Calculated properties

| compound | case | method | remark | result |
|---|---|---|---|---|
| gaseous SiH3Br | name: bromosilane | B2GP-PLYP-D3(BJ)//ωB97X-D3(BJ) | not checked against measurements; the ion is at best metastable | adiabatic electron affinity -0.07 eV; anion vertical detachment energy 1.95 eV |
| gaseous GaPhCl | name: chloro(phenyl)gallium | ωB97M-V//ωB97X-D3(BJ) | not checked against measurements | adiabatic electron affinity 2.22 eV |
| gaseous NH2CH2CH2NH | - | ωB97M-V//ωB97X-D3(BJ) | not checked against measurements | adiabatic electron affinity 0.79 eV |
| gaseous LiMe | name: methyllithium | r2SCAN-D4//ωB97X-D3(BJ) | not checked against measurements; more diffuse functions might bind the anion more | adiabatic electron affinity 0.38 eV; anion vertical detachment energy 0.36 eV |
| gaseous La(tBu)Cl | name: (tert-butyl)chlorolanthanum | ωB97M-V//ωB97X-D3(BJ) | not checked against measurements | adiabatic electron affinity (the anion is rearranged) 0.91 eV |
| gaseous HfH3 | name: hafnium trihydride | r2SCAN-D4//ωB97X-D3(BJ) | not checked against measurements; a ground state's spin is unsure | adiabatic electron affinity 0.61 eV; anion vertical detachment energy 0.60 eV |
| gaseous OtBu | name: tert-butoxyl radical | B2GP-PLYP-D3(BJ)//ωB97X-D3(BJ) | - | adiabatic electron affinity 1.83 eV |
| gaseous TeMe2 | name: dimethyltellurium | r2SCAN-D4//ωB97X-D3(BJ) | not checked against measurements; the ion is at best metastable | adiabatic electron affinity -0.27 eV; anion vertical detachment energy 0.46 eV |
| gaseous ZnH(OEt) | name: ethoxohydridozinc | CCSD(T)//ωB97X-D3(BJ) | not checked against measurements; the ion is at best metastable | adiabatic electron affinity -0.09 eV; anion vertical detachment energy 0.83 eV |
| gaseous SnH3(vinyl) | name: trihydrido(vinyl)tin | PBE0-D3(BJ)//ωB97X-D3(BJ) | not checked against measurements; the ion is at best metastable | adiabatic electron affinity -0.40 eV; anion vertical detachment energy 0.90 eV |
| gaseous VEtCl2 | name: dichloro(ethyl)vanadium | ωB97M-V//ωB97X-D3(BJ) | not checked against measurements | adiabatic electron affinity (the anion is rearranged) 2.08 eV |
| gaseous Te(vinyl)2 | name: divinyltellurium | r2SCAN-D4//ωB97X-D3(BJ) | not checked against measurements; the ion is at best metastable | adiabatic electron affinity -0.12 eV; anion vertical detachment energy 1.21 eV |